- InGaZnO₄ in a low-density amorphous state at 5.53 g/cm³, O atom (bonded to 1 In, 2 Ga and 1 Zn; 3.40 Å from the defect) at an O vacancy (charge +2; the missing O was bonded to 2 In, 1 Ga and 1 Zn; nearest metals Ga at 2.2 Å, In at 2.3 Å, In at 2.6 Å, Zn at 3.7 Å and Zn at 3.7 Å): HSE06 on r²SCAN geometries (remark: such values missed their lab check; a learned potential made the glass; includes a lasting rearrangement of the glass) C_Q (e²qQ/h) of ¹⁷O -4.00 MHz